First-principles data

With N12, we obtain for the (100) face of Ta₂Mo (space group C2/m, #12) (12.0 Å film) (remark: doubtful) an electronic DOS in a window of about ±0.2 eV centered on the Fermi energy of 1.177 states/eV per atom.